DFT results

Task: estimate the HSE06@PBE result for ordered Na0.5Li0.5AlO2 (space group No. 12).
Answer: calculated widest gap near the Fermi level 7.437 eV and calculated gap between filled and empty levels 7.437 eV

Q: What does DFT-r2SCAN give for BAlAs2 (space group No. 115)?
A: The calculated widest gap near the Fermi level is 0.888 eV and the calculated gap between filled and empty levels is 0.888 eV.